{"compound": "ZrTi₄V₂N₇ (zirconium titanium vanadium nitride)", "space_group": "R3m, no. 160", "system": "(0001) in-plane biaxial strain of +2%", "method": "PET-OMat-S (machine-learned potential)", "strain energy E_s [meV atom⁻¹]": 9.680, "half-trace of the in-plane stress tensor (compression negative) [GPa]": 7.724}
{"compound": "21R-silicon carbide", "system": "(0001) in-plane biaxial strain of +1.6%", "method": "Tersoff (force field)", "strain energy E_s [meV atom⁻¹]": 9.497, "half-trace of the in-plane stress tensor (compression negative) [GPa]": 8.909}
{"compound": "Ga₂Al₂SbAs₃", "space_group": "Fmm2, no. 42", "system": "sheared by +5.4% between the [001] and [010] axes", "method": "PET-OMat-S (machine-learned potential)", "strain energy E_s [meV atom⁻¹]": 10.66, "tangential stress [GPa]": 2.494}
{"compound": "BiSbSe₃", "system": "freestanding sheet, isotropic in-plane strain of +2%", "method": "DFT-PBEsol", "strain energy E_s [meV atom⁻¹]": 5.743, "average in-plane stress (tensile positive) [N/m]": 1.666}
{"compound": "SnSi₂ (tin silicide)", "space_group": "I4̄m2, no. 119", "system": "(001) in-plane biaxial strain of -2.25%", "method": "DFT-PBEsol", "strain energy E_s [meV atom⁻¹]": 9.726, "half-trace of the in-plane stress tensor (compression negative) [GPa]": -2.910}
{"compound": "Ba2TiSnO6", "space_group": "P4/mmm", "system": "+1% uniaxial strain along [100]", "method": "PET-OMAD-S+D3(BJ) (machine-learned potential)", "strain energy E_s [meV atom⁻¹]": 1.085, "applied uniaxial stress (σ > 0 for tension) [GPa]": 2.635}
{"compound": "Ni-Cu-Sn compound Ni₂CuSn", "space_group": "R3m, no. 160", "system": "(0001) in-plane biaxial strain of +2%", "method": "SevenNet-0 (machine-learned potential)", "strain energy E_s [meV atom⁻¹]": 5.274, "half-trace of the in-plane stress tensor (compression negative) [GPa]": 3.353}
{"compound": "ReO3-type tungsten(VI) oxide", "system": "(001) in-plane biaxial strain of +1%", "method": "PET-OMAD-S (machine-learned potential)", "strain energy E_s [meV atom⁻¹]": 5.409, "half-trace of the in-plane stress tensor (compression negative) [GPa]": 6.123}
{"compound": "HfMo3N4", "space_group": "P-3m1", "system": "-4.5% biaxial strain in the (0001) plane", "method": "PET-OMAD-S (machine-learned potential)", "strain energy E_s [meV atom⁻¹]": 80.73, "half-trace of the in-plane stress tensor (compression negative) [GPa]": -30.77}
{"compound": "high quartz (silicon dioxide)", "system": "(101̄0) in-plane biaxial strain of +1.5%", "method": "non-SCC DFTB (tight binding)", "strain energy E_s [meV atom⁻¹]": 3.935, "half-trace of the in-plane stress tensor (compression negative) [GPa]": 3.226}
{"compound": "Sr₃ZrSn₂O₉ (strontium zirconium tin oxide)", "space_group": "Cmmm, no. 65", "system": "(010) in-plane biaxial strain of -1%", "method": "DFT-PBEsol", "strain energy E_s [meV atom⁻¹]": 2.884, "half-trace of the in-plane stress tensor (compression negative) [GPa]": -3.192}
{"compound": "Mg₃ZnO₄ (magnesium zinc oxide)", "space_group": "Cmmm, no. 65", "system": "(001) in-plane biaxial strain of -3%", "method": "rigid-ion Morse (force field)", "strain energy E_s [meV atom⁻¹]": 19.65, "half-trace of the in-plane stress tensor (compression negative) [GPa]": -11.61}
{"compound": "GeSi₃", "space_group": "R3m, no. 160", "system": "(0001) in-plane biaxial strain of +2.4%", "method": "MACE-MPA-0 (machine-learned potential)", "strain energy E_s [meV atom⁻¹]": 13.04, "half-trace of the in-plane stress tensor (compression negative) [GPa]": 3.948}
{"compound": "ZrTa₃Si₂ (zirconium tantalum silicide)", "space_group": "Pmc2₁, no. 26", "system": "+3% (001) biaxial strain, out-of-plane dimension fixed", "method": "PET-MAD-S 1.6 (machine-learned potential)", "strain energy E_s [meV atom⁻¹]": 33.97, "half-trace of the in-plane stress tensor (compression negative) [GPa]": 10.32}
{"compound": "ZrTa₅C₆ (zirconium tantalum carbide)", "space_group": "P3̄m1, no. 164", "system": "uniaxially strained by +2% along [112̄0], zero transverse strain", "method": "PET-OMat-S (machine-learned potential)", "strain energy E_s [meV atom⁻¹]": 7.149, "applied uniaxial stress (σ > 0 for tension) [GPa]": 9.789}
{"compound": "Zn₂SSe", "space_group": "P3m1, no. 156", "system": "(0001) in-plane biaxial strain of +1.5%", "method": "Stillinger-Weber (force field)", "strain energy E_s [meV atom⁻¹]": 4.005, "half-trace of the in-plane stress tensor (compression negative) [GPa]": 2.007}